Relaxed structures from a DFT study of these cases:
- C on O's site with added F near the interface of amorphous Al2O3 on amorphous InGaZnO4
- C on O's site near the interface of amorphous Al2O3 on amorphous InGaZnO4

They can include metastable forms and reference structures, such as a clean host or a free molecule. Learned potentials proposed many of the starting structures, and made any amorphous part.

A periodic cell (Al52CGa20In20O157Zn20, charge +4), relaxed in r2SCAN:
270
Lattice="11 0 0 0 11 0 0 0 25.6374" pbc="T T T"
O 0.255 9.911 0.246
Ga 8.265 3.733 0.275
O 7.527 9.463 0.287
O 5.536 7.119 0.413
In 2.574 3.886 0.482
Zn 6.937 0.261 0.717
Zn 3.58 0.46 0.672
Ga 5.658 5.28 1.026
In 9.39 9.08 1.04
O 5.886 3.257 1.147
O 8.914 5.291 1.109
In 3.509 7.46 1.133
In 10.91 6.111 1.168
O 1.351 7.7 1.161
O 3.807 5.325 1.375
O 9.09 2.626 1.552
Zn 10.973 2.89 1.637
O 3.19 2.138 1.704
O 3.281 9.822 1.696
O 0.452 0.973 1.757
Zn 1.412 9.631 1.84
O 0.915 4.447 2.218
O 5.727 0.275 2.367
O 8.727 10.638 2.405
Ga 5.556 2.117 2.497
O 9.608 7.513 2.519
O 6.358 5.628 2.815
Zn 8.375 5.858 2.928
Ga 10.301 0.34 3.024
O 4.301 7.712 3.11
Zn 8.653 2.919 3.365
Ga 2.773 1.998 3.481
O 0.294 9.727 3.455
In 4.227 9.9 3.554
O 6.989 2.14 3.729
O 1.046 6.721 3.747
O 4.502 2.745 3.913
Zn 4.954 4.742 3.909
Ga 1.376 4.89 3.967
Ga 10.682 7.952 3.952
In 7.345 10.954 4.079
O 9.316 4.462 4.311
Zn 2.875 7.121 4.303
In 6.012 7.379 4.337
O 2.881 0.411 4.434
O 9.959 1.508 4.401
O 1.577 2.982 4.449
O 3.184 5.188 4.594
O 5.973 9.458 4.571
O 7.94 6.935 4.936
Zn 1.447 10.046 4.992
O 2.932 8.843 5.159
Zn 10.701 3.239 5.316
Ga 5.819 2.474 5.395
O 8.73 10.069 5.448
O 6.176 4.308 5.491
O 10.668 8.14 5.753
O 6.79 1.008 5.921
O 0.811 4.859 5.942
In 8.191 5.073 5.953
O 5.059 6.864 6.172
In 2.714 3.844 6.28
In 9.762 0.595 6.388
O 4.295 2.239 6.532
Zn 2.894 0.788 6.56
In 8.675 8.282 6.574
Zn 0.305 6.538 6.722
O 0.766 10.761 6.653
O 9.853 2.662 7.007
In 3.805 8.268 6.979
O 9.385 6.338 7.341
Zn 5.622 5.368 7.367
O 4.205 10.392 7.371
O 1.914 2.303 7.49
In 6.418 10.786 7.508
O 1.694 7.715 7.632
O 7.406 4.459 7.823
O 6.993 8.785 7.797
Ga 0.778 9.346 7.842
O 3.959 4.408 7.865
O 8.475 0.456 8.094
Ga 4.362 2.507 8.461
In 8.098 2.571 8.461
O 10.053 9.134 8.536
O 6.091 1.729 8.614
In 0.351 3.158 8.604
Zn 8.644 5.501 8.977
O 4.021 8.295 9.119
O 5.455 6.007 9.313
O 1.879 9.869 9.305
Ga 3.875 10.191 9.26
O 1.718 4.487 9.546
O 3.598 1.046 9.568
O 9.52 3.856 9.585
Ga 3.785 5.088 9.634
In 6.191 7.932 9.572
O 10.922 1.373 9.652
Zn 2.119 7.772 9.663
In 9.436 0.012 9.914
Zn 1.642 0.705 9.946
Ga 9.854 8.024 10.031
O 8.257 7.062 10.121
O 5.693 10.108 10.068
O 4.369 3.409 10.206
Zn 6.28 1.02 10.438
O 0.381 7.124 10.366
O 8.108 1.557 10.55
O 3.05 6.292 10.931
O 9.708 9.449 11.245
In 0.976 5.362 11.265
Ga 3.697 2.189 11.382
In 9.259 2.938 11.603
O 2.056 1.523 11.667
O 3.382 9.249 11.818
Ga 4.1 7.475 11.91
O 5.126 1.147 12.026
Zn 7.763 6.411 11.972
O 5.935 7.671 11.966
Zn 5.104 10.159 12.062
O 10.925 3.924 12.237
O 8.077 4.585 12.313
O 10.113 1.27 12.785
O 3.931 3.639 12.908
Ga 9.844 8.995 13.036
Ga 0.941 1.302 13.082
O 8.334 7.859 13.185
O 0.619 8.252 13.289
Ga 2.281 9.215 13.333
C 5.118 3.434 13.42
O 1.199 5.531 13.588
O 3.39 7.239 13.559
O 6.268 10.28 13.581
Ga 5.944 1.58 13.737
Zn 3.236 5.295 13.701
Ga 6.67 8.499 13.739
O 5.784 4.433 13.793
O 7.66 2.297 13.878
Al 0.2 4.071 14.037
Al 7.867 4.133 14.012
O 1.524 10.796 13.951
O 1.19 2.647 14.257
Al 0.767 6.984 14.549
O 9.577 10.005 14.513
O 9.55 3.963 14.717
In 9.271 1.126 14.763
O 7.524 5.622 14.989
O 3.101 9.23 15.052
O 5.774 7.667 15.22
O 10.237 7.248 15.355
O 5.316 1.44 15.518
O 4.084 5.764 15.505
Al 3.662 7.566 15.462
Al 5.843 5.73 15.727
Al 1.986 10.449 15.742
O 1.962 6.841 15.784
O 3.065 3.506 15.886
Al 9.886 8.995 15.938
Al 8.727 6.525 15.967
Al 1.424 2.563 16.073
O 0.686 4.347 16.066
O 7.95 0.343 16.264
O 2.26 1.047 16.328
O 10.565 1.961 16.318
Al 2.425 5.137 16.28
O 8.277 8.258 16.348
O 0.482 9.646 16.41
Al 6.195 0.308 16.541
Al 4.564 2.821 16.48
Al 9.908 3.683 16.614
O 5.822 4.092 16.609
O 5.53 9.742 16.842
Al 6.58 8.235 16.923
O 8.208 2.947 17.053
O 9.025 5.246 17.142
O 6.672 6.373 17.317
O 3.955 7.674 17.369
Al 7.341 4.425 17.501
O 2.734 10.157 17.646
Al 8.133 1.361 17.732
Al 4.198 9.306 17.934
O 4.207 2.023 17.992
O 2.536 5.263 18.015
O 1.526 2.626 18.09
O 6.475 0.938 18.22
Al 2.613 1.071 18.201
Al 0.995 9.571 18.152
O 10.323 3.538 18.494
Al 2.826 6.909 18.549
O 1.428 7.945 18.669
O 6.744 8.462 18.705
O 10.253 9.114 18.67
O 0.905 0.25 18.847
O 9.373 0.884 18.837
Al 10.936 1.853 18.755
Al 1.16 4.331 18.752
O 0.126 5.76 18.963
Al 7.216 6.759 19.128
O 7.508 4.707 19.248
Al 9.461 5.057 19.243
Al 10.695 7.447 19.345
O 8.943 6.835 19.357
Al 5.138 1.516 19.458
O 4.548 9.369 19.663
Al 9.469 10.313 19.687
O 3.395 0.797 19.922
Al 6.322 9.686 19.986
O 3.541 6.712 20.159
O 6.003 2.807 20.447
O 1.873 4.229 20.43
O 6.032 6.327 20.373
O 0.448 1.936 20.51
O 7.991 10.012 20.477
O 5.845 0.357 20.69
Al 0.926 0.209 20.758
Al 6.213 4.575 20.754
O 1.916 9.711 20.797
O 9.774 4.696 20.971
Al 3.622 10.271 20.961
O 0.058 7.463 21.083
Al 2.942 5.42 21.177
Al 4.945 7.452 21.247
O 10.362 10.47 21.157
Al 1.294 2.993 21.558
O 6.228 8.726 21.568
O 4.397 4.524 21.687
Al 6.674 1.643 21.75
Al 1.607 8.163 21.806
Al 0.042 5.772 21.861
O 3.557 8.463 22.041
O 8.297 2.351 22.247
O 1.824 6.3 22.226
Al 7.664 9.607 22.172
O 7.188 4.831 22.295
Al 8.877 4.194 22.42
O 2.681 2.434 22.541
O 1.032 0.438 22.563
O 0.441 3.995 22.687
O 3.933 10.976 22.687
Al 4.17 3.277 22.897
Al 10.614 10.249 22.922
O 7.068 0.106 23
O 5.609 2.262 23.106
O 9.754 5.909 23.135
O 5.081 6.713 23.063
O 9.091 9.071 23.059
Al 2.51 0.821 23.31
O 0.768 8.862 23.316
Al 6.523 5.818 23.611
Al 4.104 8.091 23.67
Al 5.401 10.948 23.708
Al 9.255 7.438 23.79
Al 8.702 1.701 23.863
O 10.023 0.55 24.218
O 9.325 3.521 24.236
O 7.527 7.194 24.175
O 5.346 9.232 24.277
Al 0.099 3.936 24.371
O 4.083 3.479 24.663
O 2.819 8.029 24.817
O 2.181 0.496 24.975
Al 5.729 2.659 25
O 6.602 4.646 25.001
Al 1.021 8.374 25.034
O 7.495 1.972 25.166
Al 6.523 8.265 25.187
O 5.213 0.835 25.259
O 0.994 5.15 25.256
O 10.243 7.64 25.257
O 0.665 2.584 25.371
Al 0.472 0.742 25.504

A periodic cell (Al52CGa20In20O157Zn20, charge +5, net moment 1 μB), relaxed in r2SCAN:
270
Lattice="11 0 0 0 11 0 0 0 25.6374" pbc="T T T"
O 0.257 9.912 0.248
Ga 8.267 3.738 0.274
O 7.525 9.461 0.289
O 5.53 7.115 0.408
In 2.581 3.889 0.483
Zn 6.953 0.265 0.734
Zn 3.585 0.457 0.674
Ga 5.66 5.28 1.024
In 9.389 9.085 1.038
O 5.891 3.261 1.147
O 8.917 5.299 1.104
In 3.509 7.458 1.139
In 10.912 6.116 1.175
O 1.353 7.701 1.173
O 3.811 5.321 1.394
O 9.094 2.636 1.553
Zn 10.976 2.899 1.639
O 3.201 2.14 1.711
O 3.273 9.827 1.702
O 0.455 0.98 1.759
Zn 1.404 9.633 1.849
O 0.915 4.454 2.235
O 5.716 0.284 2.377
O 8.704 10.66 2.388
Ga 5.529 2.127 2.493
O 9.602 7.525 2.526
O 6.357 5.647 2.812
Zn 8.364 5.882 2.908
Ga 10.28 0.358 3.007
O 4.286 7.721 3.122
Zn 8.631 2.944 3.355
Ga 2.766 2.017 3.484
O 0.274 9.744 3.457
In 4.214 9.913 3.557
O 6.97 2.157 3.727
O 1.022 6.733 3.782
O 4.491 2.771 3.914
Zn 4.936 4.765 3.889
Ga 1.373 4.906 3.979
Ga 10.663 7.974 3.967
In 7.319 10.972 4.072
O 9.307 4.48 4.311
Zn 2.855 7.147 4.315
In 5.998 7.399 4.339
O 2.872 0.432 4.441
O 9.945 1.536 4.381
O 1.578 2.995 4.477
O 3.176 5.213 4.604
O 5.952 9.478 4.589
O 7.931 6.971 4.933
Zn 1.427 10.073 4.991
O 2.913 8.869 5.172
Zn 10.681 3.268 5.297
Ga 5.829 2.505 5.386
O 8.719 10.077 5.414
O 6.168 4.343 5.481
O 10.665 8.175 5.773
O 6.808 1.044 5.938
In 8.175 5.11 5.937
O 0.81 4.862 5.984
O 5.062 6.904 6.19
In 9.734 0.615 6.343
In 2.72 3.856 6.277
Zn 2.915 0.807 6.527
O 4.306 2.263 6.519
In 8.652 8.309 6.561
O 0.737 10.801 6.648
Zn 0.303 6.561 6.726
O 9.887 2.664 7.007
In 3.797 8.301 6.986
O 9.372 6.379 7.338
Zn 5.622 5.399 7.365
O 4.197 10.435 7.375
In 6.405 10.833 7.534
O 2.009 2.304 7.586
O 1.686 7.751 7.653
O 7.404 4.488 7.814
O 7.006 8.832 7.824
Ga 0.761 9.377 7.822
O 3.967 4.433 7.856
O 8.481 0.494 8.073
In 8.097 2.599 8.435
Ga 4.325 2.54 8.45
O 6.078 1.795 8.631
In 0.369 3.184 8.57
O 10.046 9.173 8.565
Zn 8.64 5.531 8.955
O 4.014 8.354 9.136
O 5.427 6.053 9.313
O 1.856 9.941 9.287
Ga 3.856 10.24 9.253
O 9.542 3.896 9.542
O 1.713 4.559 9.49
O 3.619 1.079 9.635
Ga 3.747 5.133 9.604
In 6.18 7.973 9.576
Zn 2.1 7.843 9.68
O 10.894 1.478 9.802
In 9.45 0.007 9.866
Zn 1.627 0.754 9.978
Ga 9.822 8.04 10.043
O 5.697 10.212 10.02
O 4.327 3.451 10.219
O 8.237 7.048 10.159
O 0.363 7.172 10.39
Zn 6.29 1.102 10.457
O 8.134 1.549 10.542
O 3.026 6.339 10.92
In 0.982 5.398 11.229
O 9.656 9.463 11.258
Ga 3.737 2.159 11.374
In 9.42 2.876 11.486
O 2.103 1.515 11.722
O 3.339 9.296 11.82
Ga 4.08 7.503 11.916
O 5.853 8.028 11.934
Zn 7.844 6.292 11.981
Zn 5.13 10.134 11.968
O 5.2 1.253 12.144
O 0.034 3.89 12.201
O 8.202 4.468 12.315
C 5.212 4.275 12.499
O 5.567 5.436 12.478
O 10.134 1.296 12.854
O 4.081 3.792 12.853
Ga 9.832 8.966 13.029
Ga 0.972 1.288 13.12
O 8.315 7.792 13.179
O 0.602 8.247 13.305
Ga 2.273 9.213 13.344
O 1.183 5.537 13.59
O 3.347 7.271 13.557
O 6.324 10.305 13.56
Zn 3.159 5.312 13.74
Ga 6.665 8.478 13.705
Ga 6.125 1.175 13.8
O 7.584 2.282 13.944
Al 0.257 4.043 14.001
Al 8.039 4.026 13.997
O 1.491 10.773 13.989
O 1.259 2.648 14.269
O 9.546 9.964 14.514
Al 0.76 6.978 14.56
O 9.636 3.918 14.72
In 9.315 1.086 14.808
O 7.419 5.481 14.887
O 3.114 9.235 15.063
O 5.792 7.687 15.207
O 10.21 7.194 15.335
O 4.124 5.75 15.443
Al 3.667 7.567 15.446
O 5.323 1.431 15.47
Al 5.842 5.747 15.799
O 1.98 6.816 15.778
Al 1.986 10.43 15.765
O 3.079 3.512 15.887
Al 8.664 6.482 15.899
Al 9.888 8.944 15.931
Al 1.45 2.553 16.09
O 0.711 4.33 16.104
O 7.917 0.329 16.255
O 2.279 1.034 16.332
O 10.599 1.939 16.325
Al 2.42 5.122 16.302
O 8.268 8.226 16.308
Al 4.57 2.807 16.447
O 0.475 9.61 16.412
Al 6.162 0.337 16.604
Al 9.948 3.668 16.628
O 5.829 4.077 16.595
Al 6.592 8.261 16.918
O 5.523 9.755 16.851
O 8.237 2.901 17.028
O 8.998 5.209 17.061
O 6.7 6.38 17.283
O 3.975 7.65 17.357
Al 7.368 4.36 17.491
O 2.727 10.13 17.642
Al 8.157 1.33 17.737
O 4.244 1.966 17.949
Al 4.194 9.287 17.936
O 2.567 5.25 18.027
O 1.546 2.615 18.1
Al 2.624 1.049 18.204
Al 0.994 9.55 18.163
O 6.505 0.945 18.251
O 10.32 3.517 18.495
Al 2.846 6.897 18.561
O 1.44 7.922 18.661
O 6.762 8.453 18.696
O 10.259 9.09 18.677
O 0.918 0.237 18.848
O 9.396 0.854 18.832
Al 10.952 1.836 18.767
Al 1.179 4.32 18.76
O 0.125 5.735 18.934
Al 7.23 6.744 19.119
O 7.523 4.686 19.226
Al 9.47 5.031 19.27
O 8.954 6.807 19.344
Al 10.707 7.42 19.341
Al 5.142 1.506 19.47
O 4.556 9.356 19.657
Al 9.479 10.289 19.698
O 3.409 0.791 19.912
Al 6.329 9.67 19.992
O 3.551 6.703 20.169
O 6.006 2.796 20.449
O 1.875 4.229 20.439
O 6.038 6.31 20.354
O 0.461 1.927 20.515
O 7.996 10.006 20.481
O 5.842 0.341 20.695
Al 0.936 0.197 20.767
Al 6.205 4.562 20.765
O 1.928 9.701 20.793
O 9.789 4.681 20.985
Al 3.637 10.26 20.968
O 0.078 7.438 21.075
Al 2.949 5.415 21.192
O 10.374 10.456 21.162
Al 4.958 7.436 21.254
Al 1.3 2.986 21.568
O 6.242 8.706 21.563
O 4.406 4.515 21.687
Al 6.678 1.628 21.76
Al 1.617 8.157 21.812
Al 0.059 5.762 21.885
O 3.57 8.46 22.041
O 1.839 6.297 22.244
Al 7.668 9.598 22.179
O 8.299 2.345 22.251
O 7.193 4.83 22.292
Al 8.877 4.188 22.43
O 2.691 2.427 22.541
O 1.041 0.43 22.566
O 0.461 3.997 22.698
O 3.94 10.973 22.69
Al 4.176 3.271 22.903
Al 10.62 10.243 22.93
O 7.066 0.096 23
O 5.616 2.259 23.11
O 9.759 5.905 23.142
O 5.085 6.703 23.058
O 9.098 9.066 23.062
Al 2.518 0.816 23.314
O 0.773 8.854 23.316
Al 6.53 5.816 23.613
Al 4.106 8.081 23.674
Al 5.404 10.94 23.719
Al 9.258 7.434 23.798
Al 8.711 1.701 23.869
O 10.031 0.55 24.22
O 9.332 3.519 24.236
O 7.529 7.192 24.177
O 5.348 9.224 24.276
Al 0.105 3.939 24.38
O 4.09 3.48 24.666
O 2.821 8.023 24.823
O 2.186 0.496 24.979
Al 5.736 2.654 25.002
O 6.612 4.644 25
Al 1.024 8.373 25.04
O 7.502 1.97 25.169
Al 6.524 8.262 25.191
O 5.219 0.832 25.267
O 0.999 5.152 25.268
O 10.247 7.64 25.264
O 0.673 2.587 25.377
Al 0.478 0.744 25.507

A periodic cell (Al52CGa20In20O157Zn20, charge +5, net moment 1 μB), relaxed in r2SCAN:
270
Lattice="11 0 0 0 11 0 0 0 25.6374" pbc="T T T"
O 0.258 9.918 0.232
Ga 8.259 3.762 0.296
O 7.52 9.479 0.283
O 5.524 7.14 0.404
In 2.578 3.908 0.501
Zn 6.932 0.282 0.699
Zn 3.576 0.482 0.664
Ga 5.659 5.309 1.028
In 9.387 9.093 1.033
O 5.893 3.282 1.143
O 8.908 5.319 1.126
In 3.505 7.484 1.133
In 10.908 6.123 1.173
O 1.348 7.71 1.158
O 3.81 5.348 1.393
O 9.105 2.648 1.551
Zn 10.99 2.897 1.632
O 0.464 0.978 1.745
O 3.191 2.15 1.713
O 3.282 9.841 1.691
Zn 1.411 9.643 1.832
O 0.926 4.457 2.233
O 5.737 0.297 2.361
O 8.743 10.648 2.407
Ga 5.567 2.14 2.491
O 9.625 7.539 2.525
O 6.363 5.668 2.813
Zn 8.372 5.907 2.932
Ga 10.317 0.355 3.019
O 4.305 7.744 3.119
Zn 8.674 2.95 3.364
Ga 2.797 2.023 3.497
O 0.317 9.75 3.467
In 4.238 9.927 3.546
O 7.005 2.17 3.714
O 1.053 6.739 3.776
O 4.522 2.781 3.905
Zn 4.959 4.779 3.897
Ga 1.399 4.909 3.981
Ga 10.693 7.98 3.963
In 7.359 10.984 4.067
O 9.339 4.482 4.325
Zn 2.881 7.157 4.322
O 9.979 1.531 4.394
In 6.014 7.419 4.351
O 2.907 0.435 4.452
O 1.609 3.001 4.487
O 3.202 5.223 4.608
O 5.976 9.505 4.594
O 7.953 6.977 4.927
Zn 1.465 10.067 5.008
O 2.957 8.873 5.19
Zn 10.71 3.273 5.322
Ga 5.856 2.52 5.381
O 8.733 10.087 5.45
O 6.193 4.354 5.481
O 10.689 8.178 5.769
O 6.856 1.072 5.919
In 8.194 5.116 5.941
O 0.842 4.869 5.981
O 5.107 6.909 6.209
In 2.75 3.868 6.294
In 9.784 0.61 6.369
O 4.338 2.267 6.512
Zn 2.961 0.79 6.558
In 8.684 8.31 6.581
Zn 0.327 6.565 6.718
O 0.798 10.796 6.677
O 9.951 2.65 7.033
In 3.836 8.301 7.007
O 9.395 6.373 7.33
Zn 5.651 5.392 7.388
O 4.244 10.417 7.441
In 6.437 10.83 7.472
O 2.095 2.309 7.64
O 1.719 7.735 7.649
O 7.439 4.468 7.816
O 7.023 8.847 7.842
O 3.986 4.454 7.872
Ga 0.811 9.37 7.856
O 8.504 0.487 8.082
Ga 4.311 2.506 8.457
In 8.107 2.582 8.456
O 6.08 1.729 8.62
In 0.412 3.154 8.621
O 10.088 9.17 8.574
Zn 8.686 5.516 8.958
O 4.06 8.307 9.156
O 1.905 9.869 9.334
O 5.503 6.021 9.352
Ga 3.919 10.188 9.351
O 9.559 3.873 9.569
O 1.744 4.517 9.563
In 6.221 7.961 9.6
O 3.64 1.026 9.665
Ga 3.823 5.106 9.654
Zn 2.139 7.763 9.665
O 10.928 1.428 9.78
In 9.452 0.009 9.891
Zn 1.641 0.673 10.002
O 8.291 7.081 10.109
Ga 9.886 8.054 10.067
O 4.37 3.404 10.196
O 5.704 10.105 10.249
Zn 6.287 1.022 10.439
O 0.403 7.142 10.404
O 8.124 1.555 10.552
O 3.076 6.326 10.952
In 0.995 5.372 11.281
O 9.721 9.477 11.282
Ga 3.693 2.171 11.365
In 9.379 2.894 11.533
O 2.084 1.459 11.723
Zn 7.84 6.374 11.915
Ga 4.12 7.515 11.935
O 3.444 9.309 11.894
O 5.959 7.653 12.015
O 5.202 1.246 12.125
Zn 5.13 10.259 12.248
O 0.005 3.886 12.255
O 8.164 4.558 12.281
O 3.775 3.727 12.795
O 10.11 1.277 12.863
Ga 0.952 1.268 13.125
Ga 9.857 9.01 13.075
O 8.389 7.807 13.164
C 4.979 3.825 13.278
O 0.592 8.24 13.372
Ga 2.292 9.164 13.383
O 5.395 4.965 13.59
O 1.149 5.559 13.63
O 3.345 7.319 13.578
Ga 5.896 2.119 13.655
Zn 3.138 5.4 13.723
Ga 6.696 8.277 13.736
O 7.668 2.425 13.922
O 6.232 10.078 13.893
Al 8.118 4.172 13.983
O 1.499 10.747 13.978
Al 0.282 4.038 14.06
O 1.248 2.613 14.29
Al 0.706 6.977 14.643
O 9.534 9.981 14.577
In 9.264 1.111 14.818
O 9.661 3.909 14.764
O 7.543 5.57 14.913
O 3.133 9.246 15.106
O 5.75 7.552 15.2
O 5.252 1.402 15.258
O 10.188 7.195 15.472
Al 3.635 7.559 15.509
Al 6.141 10.867 15.529
Al 5.817 5.645 15.607
O 4.033 5.76 15.562
O 1.943 6.837 15.833
Al 1.968 10.431 15.755
O 3.098 3.467 15.925
Al 8.638 6.483 16.048
Al 9.858 8.95 16.007
Al 1.467 2.545 16.103
O 0.731 4.307 16.122
O 7.742 0.317 16.161
O 2.296 1.023 16.331
Al 2.453 5.106 16.323
O 8.202 8.242 16.326
O 10.585 1.909 16.353
Al 4.582 2.692 16.413
O 5.841 3.989 16.448
O 0.482 9.612 16.41
Al 9.909 3.6 16.66
O 5.542 9.736 16.723
Al 6.505 8.162 16.891
O 8.966 5.111 17.116
O 8.126 2.779 17.159
O 6.693 6.288 17.238
O 3.993 7.699 17.383
Al 7.295 4.306 17.481
Al 7.915 1.145 17.735
O 2.727 10.144 17.67
Al 4.242 9.364 17.885
O 4.314 1.909 17.953
O 1.546 2.587 18.1
O 2.561 5.251 18.056
Al 2.621 1.032 18.198
Al 1.001 9.532 18.152
O 10.308 3.482 18.495
Al 2.851 6.915 18.547
O 10.235 9.058 18.607
O 6.46 0.504 18.656
O 9.319 0.771 18.721
Al 10.884 1.787 18.699
Al 1.159 4.3 18.74
O 1.421 7.903 18.655
O 6.669 8.391 18.653
O 0.88 0.217 18.833
O 0.094 5.711 18.901
Al 7.184 6.701 19.085
O 7.449 4.677 19.224
Al 9.432 5.009 19.211
O 8.918 6.792 19.258
Al 10.681 7.394 19.29
Al 5.059 1.501 19.529
O 4.556 9.457 19.622
Al 9.472 10.256 19.65
Al 6.348 9.725 19.852
O 3.381 0.798 19.956
O 3.545 6.731 20.165
O 1.842 4.229 20.431
O 6.029 6.323 20.37
O 8.002 9.926 20.436
O 0.413 1.921 20.478
O 5.973 2.805 20.456
Al 0.9 0.203 20.735
O 5.939 0.4 20.752
Al 6.187 4.578 20.757
O 1.866 9.678 20.752
O 9.742 4.705 20.947
O 0.021 7.44 21.034
Al 3.563 10.189 20.962
O 10.341 10.464 21.132
Al 2.922 5.426 21.16
Al 4.953 7.46 21.238
Al 1.252 2.979 21.541
O 6.176 8.774 21.513
O 4.376 4.535 21.679
Al 6.713 1.727 21.812
Al 0.017 5.768 21.832
Al 1.555 8.147 21.781
O 3.533 8.487 22.022
Al 7.627 9.61 22.134
O 1.795 6.303 22.205
O 8.329 2.387 22.277
O 7.174 4.834 22.294
Al 8.881 4.237 22.43
O 1.041 0.418 22.531
O 2.658 2.452 22.535
O 3.953 10.999 22.636
O 0.393 3.986 22.673
Al 4.142 3.306 22.907
Al 10.591 10.252 22.902
O 7.041 0.119 22.978
O 5.07 6.732 23.043
O 9.059 9.091 23.043
O 5.61 2.327 23.113
O 9.73 5.926 23.109
Al 2.514 0.828 23.279
O 0.732 8.849 23.292
Al 6.51 5.833 23.604
Al 4.085 8.102 23.654
Al 5.394 10.945 23.705
Al 9.241 7.459 23.776
Al 8.748 1.757 23.9
O 10.042 0.571 24.206
O 7.513 7.21 24.163
O 9.332 3.556 24.27
O 5.33 9.239 24.267
Al 0.113 3.943 24.374
O 4.069 3.502 24.671
O 2.803 8.039 24.804
O 2.193 0.495 24.945
Al 5.729 2.69 24.997
O 6.596 4.669 24.999
Al 1.007 8.378 25.021
O 5.207 0.856 25.241
O 7.498 1.988 25.167
O 10.23 7.648 25.249
Al 6.515 8.283 25.18
O 0.995 5.162 25.259
O 0.683 2.59 25.366
Al 0.489 0.746 25.493
